Simulation summary

1. HfSiO<sub>4</sub> [No. 216], (001)-plane biaxial strain: +2%: GW (G0W0@LDA) calculated direct band gap 7.207 eV
2. PbAl2TiO6 [I-42m]: DFT (PBE) calculated direct band gap 1.487 eV
3. Ta<sub>2</sub>Nb<sub>2</sub>VMoN<sub>6</sub> [No. 174], +3% strain along the [0001] axis, no transverse cell relaxation: DFT (PBE) DOS within ~0.4 eV of E<sub>F</sub> 0.380 states/eV per atom
4. CdZnS<sub>2</sub> [No. 115], +2% strain along the [110] axis, no transverse cell relaxation: DFT-LDA mean distance to the closest neighbouring atom 2.374 Å, min. Cd–1NN distance 2.500 Å, longest center-to-vertex distance in the Cd coordination polyhedron 2.500 Å